Calculated properties

1. rhombohedral HfNbCN in R3m, no. 160, (11-20)-oriented surface, 9.4 Å film: LDA surface energy 3.31 J/m²
2. trigonal SnSi4C5 in P3m1, no. 156, point defect Si_C^0 (site 4 of 5), 40-atom cell, from the pure elements: RPBE (remark: doubtful: it includes the strain energy of another functional's geometry) formation energy 4.21 eV
3. LaSc in P4/mmm: PBEsol bulk modulus 39 GPa
4. orthorhombic Nb2WMoS8 in Pmm2, no. 25, point defect Fe_Mo, 1 in 4: GFN1-xTB (tight binding) density of states within about 0.4 eV of the Fermi level 0.514 states/eV per atom
5. NaCl-type NaBr, (001)-oriented surface, 15.1 Å film: r2SCAN ionization potential 6.73 eV
6. W3MoTe8 in Pm: PBE+D3(BJ) (remark: doubtful) lattice constant c 13.50 Å
7. CdBiO2Cl in P21/m, sheet, 1 layer: PBE+D3 electron affinity 3.70 eV
8. CsCl-type RbBr in Pm-3m: PBE0@PBE theoretical smallest direct gap 6.288 eV [lab value: RbBr (rock salt, Fm-3m): band gap 7.2 eV (mostly low-temperature values)]
9. AgInS2 in Fdd2, Hg substituting for Ag, under -1% of biaxial strain in the (110) plane, 1 in 8: r2SCAN substitution energy 1.09 eV
10. monoclinic WSeS in Cm, no. 8: rev-vdW-DF2 volume 19.6 Å³ per atom
11. monoclinic SnSi5N8 in Pm, no. 6: WC theoretical widest gap near the Fermi level 3.027 eV, theoretical gap between filled and empty levels 3.027 eV
12. tetragonal LuCoMnSi2 in I-4m2, no. 119, point defect Ti_Lu, 1 in 5: PBE lattice constant a 3.807 Å, lattice constant c 9.980 Å, mean distance from the doped site to its 16 nearest neighbours 3.024 Å, change in volume per atom -1.973 %